HgGa2Se3 (mercury gallium selenide) (space group Pmma) | r²SCAN | cell volume per atom: 27.0 A^3/atom
Ti6CSe2 (space group P-62m), (21-30) surface plane | r²SCAN | surface energy σ: 1.22 J/m2